Relaxed structures from a DFT study of these cases:
- a regular As-As bond with added 2 F near the interface of Al2O3 on As-terminated In0.5Ga0.5As(001)
- a regular As-As bond near the interface of Al2O3 on As-terminated In0.5Ga0.5As(001)

They can include metastable forms and reference structures, such as a clean host or a free molecule. Learned potentials proposed many of the starting structures, and made any amorphous part.

A periodic cell (Al58As56F2Ga24H4In24O81), relaxed in r2SCAN:
249
Lattice="11.849 0 0 0 11.7451 0 -0.5169 -0.4714 31.2563" pbc="T T T"
As 0.941 0.72 0.231
As 8.001 2.102 0.203
As 4.175 4.699 0.183
As 8.123 7.744 0.25
As 10.644 4.788 0.324
As 0.659 6.471 0.327
H 5.274 5.725 0.415
As 9.636 9.68 0.625
As 3.5 9.356 0.664
In 11.801 2.749 1.537
In 5.744 2.916 1.642
In 5.814 8.702 1.565
Ga 2.658 11.456 1.619
Ga 8.552 -0.009 1.692
Ga 2.591 5.715 1.798
Ga 9.04 5.886 1.816
In 11.743 8.525 1.811
As 4.133 1.282 2.988
As 10.1 1.352 3.073
As 7.408 4.377 3.079
As 4.184 7.139 3.129
As 1.441 4.105 3.236
As 7.294 10.156 3.178
As 1.392 10.076 3.272
As 10.163 7.247 3.464
Ga 8.704 2.78 4.535
Ga 2.859 2.704 4.62
In 5.716 5.67 4.638
Ga 2.823 8.586 4.624
In 5.675 11.621 4.603
In 11.587 11.568 4.621
In 11.737 5.598 4.726
Ga 8.676 8.705 4.719
As 7.349 1.302 6.042
As 1.429 1.254 6.057
As 4.184 4.155 6.123
As 10.056 4.161 6.104
As 1.48 7.124 6.122
As 7.304 7.17 6.101
As 4.148 10.09 6.088
As 10.056 10.125 6.165
Ga 8.698 5.676 7.517
Ga 2.766 11.533 7.531
In 5.779 2.709 7.585
In 11.69 2.708 7.563
Ga 2.814 5.643 7.562
In 5.735 8.633 7.59
In 11.686 8.59 7.554
Ga 8.682 11.587 7.564
As 4.152 1.223 9.007
As 10.075 1.251 9.037
As 1.435 4.197 9.03
As 7.364 4.217 9.014
As 4.158 7.109 9.032
As 10.066 7.111 9.001
As 1.431 10.071 9.014
As 7.355 10.095 9.044
Ga 2.816 2.712 10.454
Ga 8.712 2.736 10.462
In 11.646 5.64 10.488
In 5.762 5.653 10.5
Ga 2.786 8.585 10.46
Ga 8.714 8.578 10.476
In 5.735 11.525 10.513
In 11.667 11.503 10.493
As 1.429 1.269 11.906
As 7.317 1.31 11.94
As 1.386 7.151 11.916
As 4.203 9.971 11.948
As 4.219 4.118 11.954
As 10.069 4.14 11.963
As 7.333 7.132 11.972
As 10.105 9.993 11.96
Ga 2.803 5.652 13.247
Ga 2.827 11.511 13.258
Ga 8.689 11.521 13.278
In -0.158 2.69 13.441
Ga 8.666 5.598 13.375
In -0.177 8.537 13.528
In 5.802 2.723 13.58
In 5.77 8.55 13.552
As 4.108 1.13 14.846
As 10.068 1.119 14.798
As 1.462 4.278 14.759
As 1.517 10.144 14.804
As 4.088 6.969 14.859
As 9.975 6.986 14.899
As 7.425 10.152 14.866
As 7.397 4.273 15.064
Ga 2.747 2.721 16.155
Ga 2.882 8.648 16.214
Ga 8.802 2.609 16.289
In -0.183 5.567 16.342
Ga 8.797 8.663 16.33
In 11.568 11.326 16.322
In 5.672 11.429 16.395
In 5.589 5.598 16.588
As 0.737 7.819 17.448
As 0.959 1.636 17.534
As 6.617 7.842 17.611
As 10.896 3.388 17.656
As 4.377 3.552 17.725
H 8.386 0.213 17.849
As 7.332 1.302 17.784
As 4.655 9.431 17.806
As 10.68 9.398 17.879
F 8.668 5.311 18.729
H 1.06 7.577 18.905
Al 2.851 4.066 19.439
F 5.995 5.505 19.6
O 9.601 -0.213 19.797
O 1.241 4.752 19.829
Al -0.234 3.745 19.951
Al 6.434 8.091 20.036
Al 1.475 1.158 20.054
O 4.526 0.426 20.223
Al 7.421 1.826 20.235
Al 8.739 6.159 20.172
O 9.952 7.364 20.173
O 6.832 9.788 20.198
O -0.051 2.001 20.349
O 2.688 2.482 20.397
Al 10.307 1.089 20.624
O 9.092 2.398 20.558
Al 8.332 10.694 20.587
Al 4.398 2.029 20.737
O 6.01 2.806 20.732
O 3.556 5.168 20.688
Al 5.636 11.007 20.78
Al 5.135 5.883 20.993
O 7.471 7.123 21.049
O 4.98 7.662 20.999
O 7.169 0.258 21.067
O 1.314 -0.15 21.166
Al 1.921 5.872 21.156
O 2.458 7.533 21.499
O 10.969 4.081 21.567
O 8.571 5.016 21.558
Al 10.096 8.23 21.633
O 0.26 6.503 21.813
O -0.184 9.068 21.946
O 9.186 9.826 21.863
Al 9.228 3.474 22.018
Al 3.833 8.533 22.105
O 4.692 10.178 22.085
O 10.471 0.744 22.372
Al 6.085 3.433 22.445
O 6.022 5.231 22.405
Al 0.807 10.505 22.384
O 4.238 2.711 22.466
Al 1.036 7.923 22.543
O 1.765 4.749 22.601
O 7.725 2.649 22.66
Al -0.02 5.08 22.741
Al 7.749 6.209 22.655
Al 2.616 3.286 22.956
O 9.383 7.204 22.961
O 2.116 9.454 23.029
Al 9.805 10.792 23.229
Al 11.312 1.889 23.442
O 1.195 2.34 23.449
O 5.875 0.831 23.713
O 10.072 3.142 23.666
Al 4.796 11.059 23.657
O 4.036 7.796 23.768
O -0.321 10.832 23.835
Al 7.505 1.46 23.937
O 8.492 0.001 23.963
O 7.067 7.259 24.129
O 3.534 0.57 24.19
O 5.977 3.27 24.273
O 8.219 5.023 24.325
O 1.125 7.512 24.281
O 6.154 10.107 24.414
Al 4.627 2.009 24.454
O 11.375 5.278 24.454
O 9.139 9.459 24.536
Al 8.855 7.716 24.558
O 3.184 3.371 24.695
Al 2.597 8.644 24.682
Al 5.401 7.3 24.76
Al 9.816 4.456 24.915
O 3.793 10.028 24.932
Al 6.623 4.714 25.035
Al 7.777 10.451 24.966
O -0.235 1.502 25.185
Al 1.449 2.412 25.332
O 5.084 5.608 25.28
Al -0.137 -0.26 25.455
Al 0.699 6.228 25.473
Al 3.04 -0.248 25.743
O 7.956 1.729 25.712
Al 3.579 4.725 25.839
O 9.611 7.02 25.946
O 2.389 5.96 25.994
Al 5.373 9.922 26.041
O 1.371 10.767 25.964
O 4.977 1.985 26.262
O 0.966 3.702 26.347
O 5.363 8.163 26.326
O 2.445 1.337 26.35
O 9.813 3.559 26.432
O 2.272 8.482 26.435
O 10.277 -0.015 26.501
Al 9.644 1.725 26.494
O 7.18 10.284 26.61
Al 6.616 2.375 26.696
O 6.804 4.148 26.685
O 4.456 11.172 26.93
O 0.241 6.74 27.171
O 11.176 9.309 27.35
O 3.578 3.901 27.445
Al 10.354 7.727 27.365
Al 1.158 9.594 27.425
Al 3.563 2.086 27.55
Al 2.196 7.022 27.568
Al 5.237 7.667 28.045
Al 10.675 10.898 28.045
Al 1.132 3.674 28.068
O 8.557 8.461 28.245
O 9.47 1.939 28.297
Al 9.714 3.74 28.281
Al 6.778 4.891 28.279
O 3.89 6.557 28.259
Al 7.777 10.034 28.26
O 6.971 2.05 28.364
O 6.634 6.64 28.403
O 0.527 11.203 28.389
O 1.925 2.179 28.692
O 11.367 4.186 28.662
O 8.462 4.923 28.739
O 1.772 5.309 28.709
Al 4.811 11.265 28.685
O 1.805 8.487 28.753
O 4.747 9.191 28.809
O 9.107 11.121 28.795
O 4.523 1.383 28.911
O 10.26 6.798 28.895
Al 3.676 4.909 28.98
O 6.611 11.178 29.01
Al -0.04 5.895 29.056
Al 8.425 6.864 29.121
Al 8.077 0.85 29.164
O 5.487 4.137 29.198
O 3.038 11.083 29.238
Al 1.617 0.503 29.4
Al 3.117 9.319 29.635
Al 5.765 2.399 29.664
H 9.54 9.4 30.449

A periodic cell (Al58As56F2Ga24H4In24O81, charge -2), relaxed in r2SCAN:
249
Lattice="11.849 0 0 0 11.7451 0 -0.5169 -0.4714 31.2563" pbc="T T T"
As 0.96 0.753 0.223
As 7.972 2.123 0.187
As 4.163 4.7 0.163
As 8.122 7.723 0.242
As 10.638 4.792 0.325
H 5.261 5.728 0.392
As 0.65 6.474 0.355
As 3.514 9.377 0.64
As 9.616 9.68 0.616
In 11.799 2.757 1.549
In 5.738 2.929 1.642
In 5.819 8.695 1.56
Ga 2.668 11.471 1.61
Ga 8.542 -0.004 1.692
Ga 2.601 5.707 1.811
Ga 9.025 5.897 1.817
In 11.72 8.549 1.821
As 4.135 1.29 2.995
As 10.092 1.357 3.078
As 7.399 4.388 3.087
As 4.181 7.147 3.135
As 7.286 10.16 3.184
As 1.438 4.11 3.253
As 1.392 10.091 3.265
As 10.158 7.247 3.471
Ga 2.857 2.702 4.643
Ga 8.695 2.788 4.551
Ga 2.813 8.596 4.636
In 5.673 11.627 4.622
In 11.587 11.571 4.64
In 5.711 5.678 4.662
Ga 8.672 8.707 4.738
In 11.733 5.608 4.752
As 1.432 1.25 6.082
As 7.342 1.314 6.059
As 4.182 4.154 6.144
As 10.048 4.167 6.118
As 1.473 7.138 6.141
As 7.3 7.177 6.124
As 4.14 10.095 6.1
As 10.054 10.126 6.182
In 5.774 2.709 7.634
In 11.686 2.712 7.585
Ga 2.802 5.645 7.588
Ga 8.692 5.679 7.559
In 5.723 8.641 7.62
In 11.679 8.595 7.605
Ga 2.768 11.524 7.582
Ga 8.681 11.596 7.59
As 1.42 4.202 9.047
As 4.147 7.11 9.046
As 10.06 7.11 9.043
As 4.154 1.215 9.055
As 10.077 1.259 9.054
As 7.363 4.22 9.056
As 1.428 10.064 9.068
As 7.344 10.11 9.057
Ga 2.795 2.714 10.496
Ga 8.73 2.739 10.518
In 5.741 5.662 10.54
Ga 2.776 8.548 10.531
Ga 8.697 8.599 10.514
In 11.668 11.527 10.544
In 11.632 5.625 10.552
In 5.754 11.527 10.589
As 1.406 1.301 11.962
As 7.367 1.305 11.995
As 4.196 4.124 11.973
As 10.075 4.127 12.042
As 1.398 7.082 11.989
As 7.311 7.15 11.993
As 4.199 9.955 11.981
As 10.092 10.017 11.977
Ga 2.812 11.504 13.291
Ga 8.767 -0.187 13.405
Ga 2.762 5.541 13.405
Ga 8.64 5.621 13.42
In -0.19 8.541 13.516
In -0.151 2.698 13.603
In 5.81 2.746 13.571
In 5.745 8.529 13.627
As 4.135 1.163 14.802
As 1.436 10.164 14.777
As 4.042 6.956 14.942
As 9.95 7.046 14.887
As 7.402 10.169 14.89
As 10.085 1.166 14.991
As 1.468 4.198 15.017
As 7.323 4.309 15.078
Ga 2.819 8.72 16.219
Ga 2.705 2.423 16.406
Ga 8.789 2.793 16.42
In 11.539 5.636 16.432
Ga 8.778 8.701 16.353
In 5.62 11.456 16.392
In -0.118 11.457 16.546
In 5.564 5.592 16.694
As 0.707 7.874 17.455
As 10.798 3.505 17.601
As 6.562 7.882 17.617
H 8.392 0.241 17.762
As 2.068 0.488 17.799
As 7.314 1.304 17.756
As 4.384 3.452 17.85
As 4.585 9.506 17.814
As 10.65 9.434 17.881
F 8.414 5.521 18.633
H 1.052 7.622 18.908
Al 2.819 4.042 19.482
F 5.948 5.521 19.604
O 9.566 -0.25 19.768
Al -0.269 3.687 19.836
O 1.221 4.732 19.803
Al 6.431 8.066 20.034
Al 1.567 1.045 20.115
O -0.005 1.91 20.145
Al 8.751 6.165 20.129
Al 7.46 1.78 20.183
O 9.969 7.36 20.174
O 6.806 9.768 20.221
O 4.519 0.473 20.264
Al 10.356 1.038 20.544
O 9.127 2.342 20.524
Al 4.472 2.121 20.606
Al 8.309 10.673 20.586
O 2.645 2.549 20.672
O 6.11 2.833 20.684
O 3.544 5.177 20.693
Al 5.609 11.011 20.758
Al 5.127 5.875 21.017
O 7.486 7.107 21.047
O 4.983 7.648 21.023
O 7.157 0.242 21.061
Al 1.897 5.878 21.12
O 1.323 -0.122 21.365
O 11.035 3.933 21.546
O 8.641 4.996 21.516
O 2.436 7.536 21.491
Al 10.087 8.222 21.634
O 0.241 6.466 21.791
O 9.178 9.818 21.865
Al 9.262 3.423 21.964
O -0.2 9.034 22.011
Al 3.822 8.519 22.097
O 4.655 10.172 22.064
O 10.502 0.702 22.314
O 4.364 2.715 22.436
Al 6.139 3.414 22.41
O 6.066 5.215 22.399
Al 0.788 10.465 22.473
O 7.759 2.626 22.639
Al 2.628 3.198 22.629
O 1.794 4.74 22.56
Al 7.792 6.182 22.624
Al 1.019 7.865 22.57
Al 0.01 5.005 22.677
O 9.383 7.199 22.962
O 2.086 9.398 23.088
Al 9.799 10.798 23.22
O 1.218 2.355 23.329
Al 11.352 1.866 23.36
O 10.065 3.065 23.637
Al 4.785 11.053 23.629
O 5.882 0.806 23.735
O 4.053 7.783 23.761
Al 7.502 1.467 23.929
O -0.354 10.818 23.886
O 8.492 0.006 23.962
O 3.528 0.574 24.14
O 7.081 7.222 24.134
O 6.046 3.243 24.269
O 8.259 5.001 24.282
O 1.18 7.374 24.28
Al 4.619 2.033 24.37
O 11.375 5.214 24.383
O 6.137 10.07 24.383
O 9.108 9.453 24.54
O 3.195 3.37 24.589
Al 8.845 7.711 24.551
Al 5.418 7.295 24.749
Al 2.608 8.583 24.678
Al 9.838 4.386 24.843
O 3.777 10.031 24.919
Al 7.748 10.452 24.944
Al 6.664 4.722 24.989
O -0.135 1.539 25.112
Al 1.52 2.495 25.184
O 5.122 5.592 25.244
Al 0.808 5.993 25.429
Al -0.106 -0.186 25.452
Al 3.028 -0.217 25.696
O 7.939 1.721 25.718
Al 3.628 4.692 25.76
O 2.514 5.987 25.986
O 9.573 7.019 25.954
Al 5.341 9.932 26.013
O 1.374 10.813 25.991
O 4.947 2.025 26.219
O 1.013 3.852 26.198
O 2.432 1.395 26.274
O 5.353 8.168 26.314
O 9.833 3.543 26.398
O 2.266 8.511 26.426
O 10.305 0.049 26.491
Al 9.588 1.732 26.507
O 7.135 10.333 26.593
Al 6.585 2.4 26.65
O 6.829 4.165 26.655
O 4.434 11.208 26.897
O 0.301 6.684 27.063
Al 10.568 7.614 27.23
O 11.17 9.287 27.302
O 3.545 3.913 27.412
Al 1.155 9.62 27.407
Al 3.544 2.099 27.488
Al 2.21 7.039 27.524
Al 1.15 3.722 27.956
Al 5.249 7.685 28.037
Al 10.626 10.868 28.002
Al 9.715 3.767 28.238
O 9.425 1.983 28.3
O 6.926 2.083 28.331
Al 6.786 4.89 28.254
O 3.885 6.593 28.282
Al 7.689 10.095 28.263
O 6.62 6.624 28.382
O 8.368 8.534 28.39
O 0.466 11.187 28.397
O 1.86 2.192 28.602
O -0.47 4.195 28.595
O 8.477 4.95 28.711
O 1.764 5.325 28.69
O 1.78 8.49 28.733
O 9.06 11.168 28.741
Al 4.766 11.299 28.651
O 10.293 6.838 28.819
O 4.732 9.221 28.779
O 4.468 1.413 28.884
Al 3.674 4.929 28.947
O 6.552 11.253 29.008
Al 8.042 0.897 29.14
Al -0.039 5.869 29.121
Al 8.423 6.906 29.065
O 5.468 4.157 29.164
O 2.991 11.094 29.19
Al 1.57 0.525 29.349
Al 5.723 2.416 29.632
Al 3.099 9.329 29.603
H 9.512 9.403 30.439

A periodic cell (Al58As56F2Ga24H4In24O81, charge -2), relaxed in r2SCAN:
249
Lattice="11.849 0 0 0 11.7451 0 -0.5169 -0.4714 31.2563" pbc="T T T"
As 0.913 0.735 0.229
As 7.966 2.14 0.165
As 4.173 4.747 0.2
As 8.126 7.762 0.269
As 10.665 4.869 0.404
H 5.274 5.781 0.378
As 0.691 6.53 0.476
As 3.467 9.37 0.645
As 9.619 9.725 0.623
In 11.821 2.783 1.547
In 5.804 8.751 1.548
In 5.759 2.973 1.631
Ga 2.66 11.496 1.597
Ga 8.541 0.055 1.687
Ga 2.646 5.75 1.879
Ga 9.027 5.964 1.869
In 11.719 8.636 1.865
As 4.139 1.34 2.98
As 10.096 1.416 3.086
As 7.406 4.438 3.102
As 4.207 7.216 3.174
As 7.283 10.217 3.178
As 1.449 4.142 3.275
As 1.411 10.159 3.3
As 10.166 7.321 3.508
In 5.685 -0.045 4.614
Ga 8.712 2.856 4.562
Ga 2.882 2.752 4.652
In 5.741 5.744 4.683
Ga 2.834 8.667 4.664
Ga 8.676 8.79 4.749
In 11.603 11.653 4.652
In 11.753 5.669 4.759
As 1.453 1.323 6.101
As 7.35 1.389 6.064
As 10.056 4.25 6.135
As 7.315 7.26 6.143
As 4.162 10.182 6.115
As 4.199 4.224 6.15
As 1.486 7.208 6.152
As 10.064 10.21 6.191
Ga 8.697 -0.059 7.594
In 5.798 2.798 7.64
In 11.711 2.803 7.585
Ga 2.827 5.726 7.591
Ga 8.708 5.776 7.577
In 5.747 8.736 7.633
In 11.698 8.682 7.604
Ga 2.797 11.612 7.598
As 10.094 1.357 9.049
As 4.165 7.204 9.048
As 4.178 1.32 9.075
As 1.442 4.294 9.051
As 7.368 4.322 9.073
As 10.078 7.216 9.057
As 1.451 10.151 9.069
As 7.365 10.208 9.072
In -0.153 -0.114 10.525
Ga 2.82 2.827 10.51
Ga 8.761 2.851 10.509
In 11.657 5.725 10.542
Ga 2.799 8.642 10.531
Ga 8.726 8.716 10.535
In 5.791 -0.103 10.6
In 5.748 5.774 10.562
As 1.415 1.413 11.955
As 7.409 1.437 11.999
As 10.108 4.232 12.04
As 4.172 4.267 12.013
As 1.396 7.193 11.987
As 7.354 7.241 12
As 4.219 10.069 11.966
As 10.129 10.157 11.989
Ga 2.827 -0.127 13.265
Ga 8.826 -0.021 13.422
Ga 8.7 5.729 13.437
In 5.855 2.907 13.547
Ga 2.717 5.682 13.456
In -0.181 8.648 13.516
In -0.125 2.814 13.599
In 5.797 8.667 13.591
As 4.16 1.319 14.714
As 1.452 10.273 14.752
As 7.507 10.275 14.83
As 4.061 7.118 14.888
As 10 7.149 14.915
As 10.169 1.313 15.084
As 1.418 4.3 15.107
As 7.387 4.422 15.094
In 5.73 -0.108 16.205
Ga 2.868 8.868 16.189
Ga 2.825 2.59 16.373
Ga 8.792 8.776 16.391
Ga 8.794 2.87 16.489
In -0.037 -0.227 16.582
In 11.501 5.728 16.556
In 5.591 5.795 16.602
As 0.795 7.966 17.452
As 6.557 8.086 17.549
As 4.699 9.745 17.621
As 2.176 0.622 17.725
As 4.596 3.571 17.712
H 8.426 0.286 17.757
As 7.339 1.348 17.769
As 10.71 9.499 17.923
As 10.107 4.245 18.208
F 8.91 6.756 18.285
H 1.189 7.75 18.9
Al 3.066 3.884 19.462
Al 8.623 5.849 19.734
Al -0.098 3.599 19.837
O 1.44 4.564 19.763
O 6.823 5.913 19.786
O 9.526 11.369 19.82
O 0.014 1.814 19.935
Al 6.835 7.881 20
Al 1.61 0.958 20.058
Al 7.455 1.75 20.227
O 6.716 9.687 20.223
O 4.485 0.284 20.287
F 3.725 9.193 20.257
Al 10.341 1.001 20.399
Al 5.032 10.414 20.427
O 9.145 2.34 20.451
O 3.826 5.093 20.604
O 8.569 7.55 20.638
Al 8.118 10.707 20.625
O 2.787 2.42 20.663
O 6.062 2.783 20.731
Al 4.53 1.852 20.852
Al 5.47 5.735 20.883
Al 2.1 5.737 21.067
O 1.139 -0.224 21.241
O 7.266 0.337 21.19
O 5.427 7.476 21.185
O 8.843 4.964 21.419
O 2.537 7.367 21.504
O 11.224 3.698 21.593
O 0.31 6.286 21.613
Al 9.7 8.28 21.818
Al 9.36 3.326 21.947
Al 4.001 8.362 21.933
O 11.45 8.823 21.882
O 9.003 9.905 21.996
O 10.477 0.827 22.217
O 4.717 10.042 22.177
Al 0.623 10.318 22.332
O 6.307 5.11 22.376
Al 0.995 7.756 22.404
O 4.425 2.6 22.548
Al 6.195 3.314 22.498
O 1.957 4.678 22.526
Al 0.164 4.901 22.641
O 7.83 2.581 22.661
Al 8.011 5.804 22.745
Al 2.723 3.137 22.762
O 1.899 9.34 22.998
Al 9.765 11.104 23.007
O 9.174 7.136 23.106
Al 11.417 1.919 23.282
O 1.279 2.309 23.31
Al 4.86 10.996 23.624
O 10.11 3.043 23.657
O 4.019 7.722 23.719
O 11.346 10.741 23.738
O 5.942 0.781 23.825
Al 7.564 1.404 23.965
O 8.541 -0.079 24.096
O 1.15 7.309 24.13
O 3.582 0.524 24.157
O 6.081 3.264 24.335
O 8.345 4.837 24.256
O -0.39 5.14 24.327
O 6.151 10.002 24.435
Al 4.666 1.972 24.455
O 6.958 6.797 24.525
Al 2.553 8.571 24.541
O 3.178 3.264 24.631
Al 5.232 7.173 24.845
Al 8.683 7.467 24.804
Al 9.931 4.345 24.902
O 8.957 9.146 24.91
O 3.746 9.966 24.883
O -0.111 1.404 24.985
Al 6.651 4.863 25.001
Al 7.759 10.327 25.038
Al 1.502 2.342 25.216
Al -0.187 -0.303 25.331
O 4.956 5.472 25.296
Al 0.765 6.093 25.347
Al 3.002 -0.311 25.666
O 7.954 1.721 25.733
Al 3.517 4.578 25.816
O 1.3 10.727 25.89
O 2.406 5.875 25.977
O 9.588 6.649 26.041
Al 5.299 9.866 26.024
O 2.43 1.268 26.306
O 4.941 2.019 26.275
O 0.964 3.625 26.261
O 2.196 8.423 26.311
O 9.871 3.473 26.434
O 5.247 8.11 26.361
O 10.311 0.012 26.472
Al 9.572 1.677 26.541
Al 6.592 2.459 26.608
O 6.855 4.225 26.657
O 7.047 10.295 26.666
O 4.377 11.123 26.913
O 0.277 6.682 26.972
Al 10.542 7.495 27.257
O 11.117 9.197 27.264
Al 1.103 9.533 27.314
Al 3.508 2.011 27.527
O 3.449 3.829 27.473
Al 2.135 6.982 27.477
Al 1.109 3.626 27.992
Al 10.606 10.787 27.96
Al 5.184 7.629 28.078
O 9.397 1.929 28.327
O 6.913 2.054 28.291
Al 9.687 3.717 28.255
Al 6.758 4.881 28.282
O 3.816 6.528 28.267
Al 7.674 10.016 28.287
O 8.415 8.457 28.367
O 0.45 11.086 28.37
O 6.581 6.609 28.454
O 1.836 2.098 28.641
O 11.344 4.097 28.684
O 1.682 5.263 28.732
O 1.77 8.452 28.659
O 9.044 11.112 28.713
Al 4.751 11.232 28.666
O 8.453 4.908 28.761
O 4.701 9.167 28.829
O 4.462 1.345 28.908
O 10.325 6.755 28.881
Al 3.607 4.883 28.966
Al 8.006 0.84 29.112
Al 8.433 6.854 29.111
O 6.545 11.193 29.057
O 5.431 4.11 29.154
O 2.971 11.05 29.219
Al 1.527 0.435 29.339
Al -0.08 5.731 29.315
Al 5.721 2.373 29.592
Al 3.043 9.287 29.588
H 9.529 9.425 30.447
